| formula | space group | system | theory | remark | result |
|---|---|---|---|---|---|
| bare Mo(110) vs. a-TiO2 (4.1 OH/nm²) | - | initial uptake of MoCl5 after the inhibitor pyridine (100 Pa; a layer with a one-molecule gap in each cell wherever it stays), precursor at 10 Pa | transition-state theory on r²SCAN+rVV10 (no better than guessing on published processes) | this method missed its lab check on sticking probabilities; first steps on ideal surfaces, not a film's selectivity; one patch of a glass that a learned potential made; this approach missed its lab check on selectivity; uptake on Mo(110) may be too high | log10 of the uptake rate on Mo(110) over that on TiO2 (250 °C) 0.0; log10 of the uptake rate on Mo(110) over that on TiO2 (400 °C) 0.1; log10 of the uptake rate on Mo(110) over that on TiO2 (550 °C) 0.4 |
| amorphous In-Ga-Zn oxide (In:Ga:Zn = 1:3:2) | - | Zn atom (neighbours O at 1.91, 1.94, 1.96 and 2.32 Å; nearest metal Ga at 2.82 Å; 2.35 Å from the defect) at interstitial H (charge +1; as a hydroxyl; nearest metals Zn at 2.4 Å, Zn at 2.5 Å, Ga at 2.6 Å, Zn at 2.7 Å and In at 2.7 Å) | LAK on r²SCAN geometries | such values missed their lab check; a learned potential made the glass | quadrupole coupling C_Q of ⁶⁷Zn 31.8 MHz; field-gradient asymmetry η 0.42 |
| I dissociation step SiI2N(C(CH3)(NCH(CH3)2))(CH(CH3)2)(ad) → SiIN(C(CH3)(NCH(CH3)2))(CH(CH3)2)(ad) + I(ad) on the Ni/Si-terminated NiSi(111) slab | - | - | optB88-vdW//rev-vdW-DF2 | the same calculation in rev-vdW-DF2 missed its lab check; the saddle has no imaginary mode on a rigid slab; close to its periodic image, so may depend on the cell's size | activation barrier from the adsorbed reactant 0.08 eV |
| gaseous SiF2 | - | 10 Pa in 100 Pa of N2 | unimolecular rate theory on PBE0-D3(BJ) | the same calculation in ωB97M-V missed its lab check on main-group rates | log10 of an upper bound on the total one-step unimolecular decomposition rate in s⁻¹ (100 °C) -76.3; log10 of an upper bound on the total one-step unimolecular decomposition rate in s⁻¹ (200 °C) -58.1; log10 of an upper bound on the total one-step unimolecular decomposition rate in s⁻¹ (300 °C) -46.3; log10 of an upper bound on the total one-step unimolecular decomposition rate in s⁻¹ (400 °C) -38.0 |
| SiCl4 on clean β-Ga2O3(010) | - | coverage 0.73 per nm², intact | RPA+rSE@PBEsol//r²SCAN+rVV10 | not checked against measurements; the surface is metastable, as it has a lower form; at best metastable, as a reacted form is lower in r2SCAN+rVV10 | adsorption energy (negative if bound) -2.07 eV |
| gas-phase reaction Hf(CH3)2Cp2 → Hf(CH2)Cp2 + CH4 | - | - | rev-vdW-DF2//PBE0-D3(BJ) | not checked against measurements | reaction enthalpy at 298 K 159.6 kJ/mol |
| wurtzite AlN | P63mc | interstitial N, charge +2, spin 1/2, about C1 symmetry, nucleus: N with 4 Al at 1.82 to 1.91 Å, 3.64 Å from the atom with the most spin | DD-PBE0 on HSE06 geometries | - | isotropic ¹⁴N hyperfine coupling a 5.05 MHz; axial ¹⁴N hyperfine coupling b (A∥ = a + 2b) 1.53 MHz; quadrupole coupling eQVzz/h of ¹⁴N -0.45 MHz; net spin on the atom (in its Voronoi cell) 0.026 electrons |
| an O vacancy with added H near the interface of amorphous Al2O3 on amorphous InGaZnO4 | - | 1.2 Å into the amorphous Al2O3 from interface 1 | hybrid DFT (HSE06) | one site in one model; the passivant doesn't stay bonded at the defect | net spin moment (charge state +3) 0.00 μB; length of the H atom's shortest bond, to O (charge state +3) 0.964 Å; intrinsic atomic orbital (IAO) charge of the H atom (charge state +3) 0.39 e |
| InGaZnO4 (IGZO) | No. 10 | gallium-site zirconium (ZrGa), Ga and Zn ordered in rows, charge +1, atom: Ga with 5 O at 1.87 to 2.43 Å, 3.2 Å from the defect | DFT (r2SCAN) | - | Bader charge of Ga (ground state) 1.91 e; change in the Bader charge of Ga (from the perfect crystal) -0.02 e |
| first intermediate in the aqueous cleavage of the Si-H bond of SiH(SiH3)2-H (a cluster model of silicon) by OH⁻ | - | 2 further explicit waters, etchant at 1 mol/L, associative path; at this point: adduct | ωB97M-V/SMD//B3LYP-D4 | - | Si-H Wiberg bond order (bond to the leaving group) 0.72; intrinsic atomic orbital charge on the central Si 0.40 e; intrinsic atomic orbital charge on the leaving H -0.29 e; Si-O Wiberg bond order (new bond) 0.36 |
| Ga dangling bond (backed by three N) with added H near the interface of SiO2 on the polar faces of GaN | - | 0.7 Å into the GaN from interface 1, the Ga face, (0001), of GaN against SiO2 | TASK | one site in one model; one charge is only metastable; a lower structure may be missing; the passivant doesn't stay bonded at the defect; the defect moves or rebonds away from this site; the same calculation in HSE06 missed its lab check | transition level above valence band of GaN (+1/0) -0.01 eV |
| gas-phase ligand-exchange reaction NbBr5 + AlH3 → NbHBr4 + AlH2Br | - | - | transition-state theory with Eckart tunneling on ωB97M-V//ωB97X-D3(BJ) | not checked against measurements; in ωB97M-V at 300 °C it's limited by collisions, so only an upper bound; overstated, as the saddle lies below the reactants | log10 of the rate constant in cm³ molecule⁻¹ s⁻¹ (100 °C, high-pressure limit) -9.4; log10 of the rate constant in cm³ molecule⁻¹ s⁻¹ (200 °C, high-pressure limit) -9.3; log10 of the rate constant in cm³ molecule⁻¹ s⁻¹ (300 °C, high-pressure limit) -9.3; log10 of the rate constant in cm³ molecule⁻¹ s⁻¹ (400 °C, high-pressure limit) -9.3 |
| gaseous SiF2Br2 | - | name: dibromodifluorosilane | CCSD(T)//ωB97X-D3(BJ) | not checked against measurements | adiabatic electron affinity 0.81 eV; anion vertical detachment energy 2.77 eV |
| cubic scandia | - | chromium in an interstitial position (Cr_i), in the growth that favours it most, with chemical potentials relative to the elements of 0 eV for Cr | r²SCAN with HSE06 band edges | a lower state may be missing; an unsure finite-size correction; not checked against measurements | formation energy with Fermi level at valence band top (charge +5) -7.55 eV; formation energy with Fermi level at valence band top (charge +4) -7.32 eV; formation energy with Fermi level at valence band top (charge +3) -6.89 eV; formation energy with Fermi level in mid gap 1.64 eV |
| an isolated pair of neutral La atoms | - | lowest electronic state found, relative to the separate atoms | scalar-relativistic LDA | not checked against measurements | interaction energy (0.8 Å apart) 767.5 eV; interaction energy (0.9 Å apart) 485.1 eV; interaction energy (1 Å apart) 319.0 eV; interaction energy (1.1 Å apart) 217.1 eV; interaction energy (1.2 Å apart) 150.3 eV; interaction energy (1.3 Å apart) 104.9 eV |
| Si(100)-(2×1), with one H on each dimer atom | - | reaction Si-H* + AlMe3 → Si-AlMe2* + CH4 (ligand exchange on a hydrogen-ended surface), 1.18 nm² cell | transition-state theory on rev-vdW-DF2//r²SCAN+rVV10 | not checked against measurements | log10 of the rate of crossing the barrier in s⁻¹ (from the gas at 1 Torr, per free site, 100 °C) -6.5; log10 of the rate of crossing the barrier in s⁻¹ (from the gas at 1 Torr, per free site, 200 °C) -5.1; log10 of the rate of crossing the barrier in s⁻¹ (from the gas at 1 Torr, per free site, 300 °C) -4.2; log10 of the rate of crossing the barrier in s⁻¹ (from the gas at 1 Torr, per free site, 400 °C) -3.5; log10 of the rate constant of crossing the barrier in s⁻¹ (from the adsorbed state, 100 °C) 0.3; log10 of the rate constant of crossing the barrier in s⁻¹ (from the adsorbed state, 200 °C) 2.8 |